the reaction Ti(N(CH3)2)4* → Ti(N(CH3)2)3* + N(CH3)2* on Si-terminated C54-TiSi2(111) was studied in r²SCAN+rVV10//rev-vdW-DF2 (remark: the same calculation in rev-vdW-DF2 missed its lab check), where its barrier height from the adsorbed reactant to the transition state equals 0.35 eV and its ETS − E(gas-phase reactant) equals -1.68 eV. Within DFT-r2SCAN, Si (No. 227) (tensile axis ∥ [110], all other σij = 0) is found to have a deformation energy ΔE at 1% strain in tension of 1.1 meV/atom, a deformation energy ΔE at 2.5% strain in tension of 6.6 meV/atom, a deformation energy ΔE at 5% strain in tension of 25.3 meV/atom, a deformation energy ΔE at 7.5% strain in tension of 54.4 meV/atom, a deformation energy ΔE at 10% strain in tension of 92.2 meV/atom and a deformation energy ΔE at 12.5% strain in tension of 136.9 meV/atom. A C atom (in C2H6Al; bonded to 3 H and Al) of reacted AlMe2Cl (split into C2H6Al (on Ru) and Cl (on Al and Ru)) on pristine RuAl(110) (at a coverage of 1.00/nm²) was studied in RPBE ΔSCF on r²SCAN+rVV10 geometries (remark: not checked against measurements; other products may be lower), where its C 1s binding energy shift relative to C bonded to 3 H and Al in gas-phase AlMe2Cl, with the work function of the adsorbate-free surface added equals -1.89 eV. lanthanum-doped wurtzite Zn₀.₆₇Mg₀.₃₃O (12.5% of the cation sites) with 6.25% compensating cation vacancies (0 GPa, Zn₂₃Mg₁₆La₆O₄₈ quasirandom supercell, single configuration) was studied in r²SCAN+rVV10, where its average Bader charge per Zn atom equals 1.26 e, its average Bader charge per Mg atom equals 1.74 e, its average Bader charge per La atom equals 2.07 e and its average Bader charge per O atom equals -1.44 e.